Calculated properties

CoPdPt₂Cu₁₀ (space group Pm, monoclinic) was studied in r2SCAN meta-GGA (remark: doubtful: it includes the strain energy of another functional's geometry), where its mixing enthalpy with respect to R3m CoPtCu₅ and R3m PdPtCu₅ equals 1.489 meV/atom.